Task: estimate the r²SCAN+rVV10 result for Ac2O2S (P-3m1).
Answer: net magnetization 0.00 Bohr magnetons per atom

Q: What does r2SCAN give for SrY11Zn2S10 (P4/nmm)?
A: The net magnetization is 0.00 Bohr magnetons per atom.

Q: What does r2SCAN give for Fe7Al (I4/mmm)?
A: The net magnetization is 2.20 Bohr magnetons per atom.

Task: estimate the r2SCAN result for HgZnAs2P2 (P2_1/c).
Answer: net magnetization 0.00 Bohr magnetons per atom

Q: What does r2SCAN give for Be2Si2SbAs3 (P1)?
A: The net magnetization is 0.00 Bohr magnetons per atom.

Task: estimate the r2SCAN result for PbS (lead(II) sulfide) (P-6m2).
Answer: net magnetization 0.00 Bohr magnetons per atom

Task: estimate the r²SCAN+rVV10 result for Ba2Ge2BN (P2_1/m).
Answer: net magnetization 0.00 Bohr magnetons per atom

Q: What does r2SCAN give for Sc2SbSe (R-3m)?
A: The net magnetization is 0.00 Bohr magnetons per atom.

Q: What does r2SCAN give for YCu3Ga2Rh2O12 (Pn-3)?
A: The net magnetization is 0.00 Bohr magnetons per atom.

Q: What does r2SCAN give for CuCdGaS3 (Cm)?
A: The net magnetization is 0.00 Bohr magnetons per atom.

Q: What does r²SCAN+rVV10 give for NaSiO(OH)3 (P-31c)?
A: The net magnetization is 0.00 Bohr magnetons per atom.

Task: estimate the r2SCAN result for MgAl30O45 (R3).
Answer: net magnetization 0.00 Bohr magnetons per atom

Task: estimate the r²SCAN+U result for Al2VO4 (P-4m2).
Answer: net magnetization 0.00 Bohr magnetons per atom

Q: What does r²SCANh give for Cu4Mg8Al3GeSe16 (P-42m)?
A: The net magnetization is 0.00 Bohr magnetons per atom.

Task: estimate the r2SCAN result for K2Th2O5 (C2/m).
Answer: net magnetization 0.00 Bohr magnetons per atom

Q: What does HSE06 give for Zn4ReN5 (I-4)?
A: The net magnetization is 0.00 Bohr magnetons per atom.

Task: estimate the r2SCAN result for La4As2Se3 (Immm).
Answer: net magnetization 0.00 Bohr magnetons per atom

Q: What does r2SCAN give for Sr2SnSiN4 (P2_1)?
A: The net magnetization is 0.00 Bohr magnetons per atom.

Task: estimate the HSE06 result for SrLaMgHfO5F (P2_1).
Answer: net magnetization 0.00 Bohr magnetons per atom

Q: What does r²SCAN+rVV10 give for RbInTe2 (I4/mcm)?
A: The net magnetization is 0.00 Bohr magnetons per atom.

Q: What does r2SCAN give for Ti3Ta22Hg5 (P4)?
A: The net magnetization is 0.00 Bohr magnetons per atom.

Q: What does r2SCAN give for Y2Bi12PtRuO24 (P-1) (remark: the magnetic order is undecided)?
A: The net magnetization is 0.05 Bohr magnetons per atom.

Task: estimate the r²SCAN+U result for Ni11O12 (C2).
Answer: net magnetization 0.17 Bohr magnetons per atom

Task: estimate the r2SCAN result for Hf2Ti19Al39 (Pmmm).
Answer: net magnetization 0.02 Bohr magnetons per atom